second transition state for Ta–O bond cleavage in TaO(OH)2-OTaO(OH)2 (Ta2O5 cluster model) by H3PO4 in aqueous solution, 4 further explicit waters, etchant at 1 mol/L, a path on which the metal first binds the new group; at this point: Ta-O forms; ωB97M-V/SMD//B3LYP-D4; Ta-O WBO (bond to leaving group) 0.86; central Ta atomic charge (IAO) 1.93 e; IAO atomic charge on the departing O atom -0.79 e; bond order (Wiberg) of the nascent Ta–O bond 0.08
INT2 for Ta–O cleavage by H3PO4 in the Ta2O5 cluster model TaO(OH)2-OTaO(OH)2 in aqueous solution, 1 further explicit water, etchant at 1 mol/L, a path on which the metal first binds the new group; at this point: with the bond whole and a new group other than water on the metal; ωB97M-V/SMD//B3LYP-D4; Ta-O WBO (bond to leaving group) 0.59; central Ta atomic charge (IAO) 2.00 e; IAO atomic charge on the departing O atom -0.79 e